{"compound": "In2SeS", "space_group": "Pmn21, no. 31", "method": "DFT-LDA", "reciprocal of the direction-averaged inverse hole effective mass [m_e]": 0.574}
{"compound": "Al6As4SbP", "space_group": "Cm", "method": "WC", "reciprocal of the direction-averaged inverse hole effective mass [m_e]": 0.236, "mixing energy relative to Al3As2Sb and Al3As2P in the Imm2 structure [meV/atom]": 8.900}